{"compound": "amorphous In-Ga-Zn-O (In:Ga:Zn = 4:2:3)", "system": "O atom (bonded to 2 In and 2 Zn; 3.59 Å from the defect) at an O vacancy holding one H (charge -1; as H on metal; the missing O was bonded to 2 In and 2 Ga; nearest metals In at 1.5 Å, Zn at 1.7 Å, In at 2.3 Å, Ga at 2.8 Å and Ga at 3.7 Å)", "method": "LAK on r²SCAN geometries", "remark": "such values missed their lab check; a learned potential made the glass; metals trap two of the electrons, and in HSE06 such forms are almost never as stable as charge +1", "¹⁷O NMR quadrupolar coupling parameter C_Q [MHz]": -2.08}
{"compound": "amorphous In-Ga-Zn-O (In:Ga:Zn = 2:1:1)", "system": "O atom (bonded to 2 In and 1 Zn; to 2 In, 1 Ga and 1 Zn without the defect; 3.56 Å from the defect) at interstitial H (charge -1; as a hydroxyl; nearest metals Zn at 2.1 Å, Zn at 2.3 Å, Ga at 2.3 Å, In at 2.7 Å and In at 3.0 Å)", "method": "DFT (r2SCAN)", "remark": "such values missed their lab check; a learned potential made the glass; it may ionize in a larger cell; metals trap two of the electrons, and in HSE06 such forms are almost never as stable as charge +1", "¹⁷O NMR quadrupolar coupling parameter C_Q [MHz]": 4.06, "asymmetry parameter of the nuclear quadrupole interaction": 0.31}
{"compound": "amorphous In-Ga-Zn-O (In:Ga:Zn = 3:2:1)", "system": "O atom (bonded to 2 Ga and 1 Zn; 3.10 Å from the defect) at an O vacancy (charge +2; the missing O was bonded to 3 In and 1 Ga; nearest metals Ga at 2.1 Å, In at 2.3 Å, In at 2.4 Å, In at 2.8 Å and Zn at 2.9 Å)", "method": "HSE06 on r²SCAN geometries", "remark": "such values missed their lab check; a learned potential made the glass; includes a lasting rearrangement of the glass", "¹⁷O NMR quadrupolar coupling parameter C_Q [MHz]": -3.81}
{"compound": "amorphous In-Ga-Zn oxide (In:Ga:Zn = 1:1:2)", "system": "O atom (bonded to 1 In and 2 Ga; 3.40 Å from the defect) at an O vacancy holding two H (charge +2; as one H on metal and a hydroxyl; the missing O was bonded to 1 In and 3 Zn; nearest metals Zn at 2.0 Å, Zn at 2.0 Å, In at 2.1 Å, Zn at 2.4 Å and Zn at 3.6 Å)", "method": "DFT (r2SCAN)", "remark": "such values missed their lab check; a learned potential made the glass", "¹⁷O NMR quadrupolar coupling parameter C_Q [MHz]": 3.99, "asymmetry parameter of the nuclear quadrupole interaction": 0.36}
{"compound": "low-density non-crystalline InGaZnO₄ (mass density 5.53 g/cm³)", "system": "O atom (bonded to 3 In and 1 Zn at 1.92 to 2.33 Å), defect-free, melt-quenched sample 8", "method": "LAK on r²SCAN geometries", "remark": "such values missed their lab check; a learned potential made the glass; the sign means little, as η is near 1", "¹⁷O NMR quadrupolar coupling parameter C_Q [MHz]": -1.80}
{"compound": "amorphous Ga-Zn oxide (Ga:Zn = 1:1)", "system": "O atom (bonded to 2 Ga and 1 Zn; 3.46 Å from the defect) at interstitial H (charge -1; as a hydroxyl; nearest metals Ga at 2.3 Å, Zn at 2.5 Å, Zn at 2.8 Å, Zn at 2.9 Å and Zn at 3.0 Å)", "method": "HSE06 on r²SCAN geometries", "remark": "such values missed their lab check; a learned potential made the glass; metals trap two of the electrons, and in HSE06 such forms are almost never as stable as charge +1; includes a lasting rearrangement of the glass; the sign means little, as η is near 1", "¹⁷O NMR quadrupolar coupling parameter C_Q [MHz]": 4.59}
{"compound": "amorphous In-Ga-Zn-O (In:Ga:Zn = 4:1:1)", "system": "O atom (bonded to 3 In and 1 Zn; 2.50 Å from the defect) at an O vacancy (charge 0; the missing O was bonded to 3 In and 1 Zn; nearest metals Zn at 1.9 Å, In at 2.0 Å, In at 2.1 Å, In at 2.3 Å and In at 3.7 Å)", "method": "DFT (r2SCAN)", "remark": "such values missed their lab check; a learned potential made the glass; it may ionize in a larger cell", "¹⁷O NMR quadrupolar coupling parameter C_Q [MHz]": 4.60, "asymmetry parameter of the nuclear quadrupole interaction": 0.50}
{"compound": "amorphous In-Ga mixed oxide with a molar In-to-Ga ratio of 2:1", "system": "O atom (bonded to 4 In; 3.32 Å from the defect) at an O vacancy holding one H (charge -1; as H on metal; the missing O was bonded to 2 In and 1 Ga; nearest metals In at 1.8 Å, In at 2.2 Å, Ga at 2.9 Å, Ga at 3.2 Å and Ga at 3.2 Å)", "method": "LAK on r²SCAN geometries", "remark": "such values missed their lab check; a learned potential made the glass; it may ionize in a larger cell; metals trap two of the electrons, and in HSE06 such forms are almost never as stable as charge +1", "¹⁷O NMR quadrupolar coupling parameter C_Q [MHz]": -2.01}
{"compound": "amorphous In-Ga-Zn-O (In:Ga:Zn = 3:1:1)", "system": "O atom (bonded to 3 In; to 4 In without the defect; 3.29 Å from the defect) at an O vacancy holding one H (charge +1; as H on metal; the missing O was bonded to 3 In and 1 Ga; nearest metals Ga at 1.7 Å, In at 2.3 Å, In at 2.6 Å, In at 2.7 Å and In at 3.3 Å)", "method": "DFT (r2SCAN)", "remark": "such values missed their lab check; a learned potential made the glass; the sign means little, as η is near 1", "¹⁷O NMR quadrupolar coupling parameter C_Q [MHz]": -4.58, "asymmetry parameter of the nuclear quadrupole interaction": 0.95}
{"compound": "amorphous In-Ga-Zn-O (In:Ga:Zn = 1:3:2)", "system": "O atom (bonded to 1 In, 1 Ga and 1 Zn; 2.56 Å from the defect) at an O vacancy holding one H (charge -1; as H on metal; the missing O was bonded to 1 In and 3 Ga; nearest metals Ga at 1.8 Å, Ga at 2.2 Å, In at 2.2 Å, Ga at 2.4 Å and Ga at 3.0 Å)", "method": "HSE06 on r²SCAN geometries", "remark": "such values missed their lab check; a learned potential made the glass; metals trap two of the electrons, and in HSE06 such forms are almost never as stable as charge +1; includes a lasting rearrangement of the glass", "¹⁷O NMR quadrupolar coupling parameter C_Q [MHz]": 3.96}
{"compound": "amorphous In-Ga-Zn-O (In:Ga:Zn = 10:1:1)", "system": "O atom (bonded to 3 In; 2.09 Å from the defect) at interstitial H (charge -1; as a hydroxyl; nearest metals Zn at 2.5 Å, In at 2.6 Å, In at 2.6 Å, In at 3.0 Å and In at 3.3 Å)", "method": "HSE06 on r²SCAN geometries", "remark": "such values missed their lab check; a learned potential made the glass; it may ionize in a larger cell; metals trap two of the electrons, and in HSE06 such forms are almost never as stable as charge +1", "¹⁷O NMR quadrupolar coupling parameter C_Q [MHz]": 3.87}
{"compound": "amorphous In-Ga-Zn oxide (In:Ga:Zn = 1:1:4)", "system": "O atom (bonded to 1 In, 1 Ga and 2 Zn; 3.48 Å from the defect) at interstitial H (charge -1; as a hydroxyl; nearest metals Zn at 2.5 Å, Zn at 2.5 Å, Zn at 2.5 Å, Zn at 2.6 Å and Zn at 3.1 Å)", "method": "DFT (r2SCAN)", "remark": "such values missed their lab check; a learned potential made the glass; metals trap two of the electrons, and in HSE06 such forms are almost never as stable as charge +1", "¹⁷O NMR quadrupolar coupling parameter C_Q [MHz]": 2.00, "asymmetry parameter of the nuclear quadrupole interaction": 0.85}
{"compound": "amorphous In-Ga-Zn oxide (In:Ga:Zn = 1:4:1)", "system": "O atom (bonded to 2 Ga and 1 Zn; 2.69 Å from the defect) at an O vacancy (charge +2; the missing O was bonded to 1 In and 2 Ga; nearest metals Ga at 1.7 Å, Ga at 2.1 Å, In at 2.8 Å, Zn at 3.0 Å and Ga at 3.4 Å)", "method": "LAK on r²SCAN geometries", "remark": "such values missed their lab check; a learned potential made the glass", "¹⁷O NMR quadrupolar coupling parameter C_Q [MHz]": 4.60}
{"compound": "amorphous In-Zn mixed oxide with a molar In-to-Zn ratio of 1:5", "system": "O atom (bonded to 4 Zn; 3.84 Å from the defect) at interstitial H (charge -1; as H on metal; nearest metals Zn at 1.6 Å, Zn at 1.9 Å, Zn at 2.4 Å, Zn at 2.4 Å and Zn at 2.9 Å)", "method": "DFT (r2SCAN)", "remark": "such values missed their lab check; a learned potential made the glass; usually not the lowest form at this charge; the sign means little, as η is near 1", "¹⁷O NMR quadrupolar coupling parameter C_Q [MHz]": -2.15, "asymmetry parameter of the nuclear quadrupole interaction": 0.98}
{"compound": "amorphous In-Ga-Zn oxide (In:Ga:Zn = 2:1:2)", "system": "O atom (bonded to 2 In, 1 Ga and 1 Zn at 1.97 to 2.18 Å), defect-free, quenched sample 3", "method": "LAK on r²SCAN geometries", "remark": "such values missed their lab check; a learned potential made the glass; the sign means little, as η is near 1", "¹⁷O NMR quadrupolar coupling parameter C_Q [MHz]": 1.98}
{"compound": "am-Ga₂O₃", "system": "O atom (bonded to 3 Ga; to 4 Ga without the defect; 2.93 Å from the defect) at an O vacancy (charge +2; the missing O was bonded to 3 Ga; nearest metals Ga at 2.4 Å, Ga at 2.4 Å, Ga at 3.0 Å, Ga at 3.2 Å and Ga at 3.5 Å)", "method": "HSE06 on r²SCAN geometries", "remark": "such values missed their lab check; a learned potential made the glass; includes a lasting rearrangement of the glass", "¹⁷O NMR quadrupolar coupling parameter C_Q [MHz]": -3.74}
{"compound": "amorphous In-Zn oxide (In:Zn = 1:2)", "system": "O atom (bonded to 3 In and 1 Zn; 3.22 Å from the defect) at an O vacancy (charge 0; the missing O was bonded to 2 In and 2 Zn; nearest metals Zn at 1.7 Å, In at 1.8 Å, In at 2.1 Å, Zn at 2.9 Å and Zn at 3.5 Å)", "method": "DFT (r2SCAN)", "remark": "such values missed their lab check; a learned potential made the glass; it may ionize in a larger cell; the sign means little, as η is near 1", "¹⁷O NMR quadrupolar coupling parameter C_Q [MHz]": 1.83, "asymmetry parameter of the nuclear quadrupole interaction": 0.98}
{"compound": "amorphous In-Ga-Zn-O (In:Ga:Zn = 2:1:3)", "system": "O atom (bonded to 2 In and 1 Zn; 3.09 Å from the defect) at an O vacancy (charge +2; the missing O was bonded to 2 In and 1 Zn; nearest metals Zn at 2.1 Å, In at 2.2 Å, In at 2.3 Å, In at 3.3 Å and Zn at 3.5 Å)", "method": "HSE06 on r²SCAN geometries", "remark": "such values missed their lab check; a learned potential made the glass", "¹⁷O NMR quadrupolar coupling parameter C_Q [MHz]": 5.61}
{"compound": "amorphous In-Ga mixed oxide with a molar In-to-Ga ratio of 3:1", "system": "O atom (bonded to 3 In and 1 Ga; 2.87 Å from the defect) at interstitial H (charge -1; as a hydroxyl; nearest metals In at 2.7 Å, In at 2.7 Å, In at 2.7 Å, Ga at 2.8 Å and In at 3.2 Å)", "method": "LAK on r²SCAN geometries", "remark": "such values missed their lab check; a learned potential made the glass; metals trap two of the electrons, and in HSE06 such forms are almost never as stable as charge +1; includes a lasting rearrangement of the glass", "¹⁷O NMR quadrupolar coupling parameter C_Q [MHz]": 3.11}
{"compound": "amorphous In-Ga-Zn-O (In:Ga:Zn = 2:2:1)", "system": "O atom (bonded to 2 In, 1 Ga and 1 Zn; 3.99 Å from the defect) at interstitial H (charge -1; as H on metal; nearest metals Zn at 1.9 Å, In at 1.9 Å, In at 2.1 Å, In at 3.2 Å and In at 3.3 Å)", "method": "LAK on r²SCAN geometries", "remark": "such values missed their lab check; a learned potential made the glass; usually not the lowest form at this charge", "¹⁷O NMR quadrupolar coupling parameter C_Q [MHz]": -2.85}
{"compound": "amorphous Ga-Zn oxide (Ga:Zn = 5:1)", "system": "O atom (bonded to 3 Ga; 2.76 Å from the defect) at interstitial H (charge -1; as H on metal; nearest metals Ga at 1.6 Å, Ga at 2.5 Å, Ga at 2.8 Å, Ga at 3.0 Å and Ga at 3.3 Å)", "method": "LAK on r²SCAN geometries", "remark": "such values missed their lab check; a learned potential made the glass; usually not the lowest form at this charge", "¹⁷O NMR quadrupolar coupling parameter C_Q [MHz]": 5.09}
{"compound": "amorphous In-Ga-Zn-O (In:Ga:Zn = 5:1:3)", "system": "O atom (bonded to 4 In; to 3 In without the defect; 2.72 Å from the defect) at interstitial H (charge -1; as H on metal; nearest metals In at 1.9 Å, In at 1.9 Å, In at 2.5 Å, In at 2.8 Å and Zn at 3.3 Å)", "method": "HSE06 on r²SCAN geometries", "remark": "such values missed their lab check; a learned potential made the glass; usually not the lowest form at this charge", "¹⁷O NMR quadrupolar coupling parameter C_Q [MHz]": 3.86}
{"compound": "amorphous In-Ga-Zn-O (In:Ga:Zn = 3:1:2)", "system": "O atom (bonded to 1 Ga and 2 Zn at 1.81 to 1.90 Å), defect-free, melt-quenched sample 7", "method": "LAK on r²SCAN geometries", "remark": "such values missed their lab check; a learned potential made the glass", "¹⁷O NMR quadrupolar coupling parameter C_Q [MHz]": 5.04}
{"compound": "amorphous In-Zn oxide (In:Zn = 1:3)", "system": "O atom (bonded to 1 In and 2 Zn; 3.53 Å from the defect) at interstitial H (charge -1; as H on metal; nearest metals In at 2.0 Å, In at 2.1 Å, Zn at 2.4 Å, Zn at 2.6 Å and Zn at 2.7 Å)", "method": "LAK on r²SCAN geometries", "remark": "such values missed their lab check; a learned potential made the glass; usually not the lowest form at this charge", "¹⁷O NMR quadrupolar coupling parameter C_Q [MHz]": 3.36}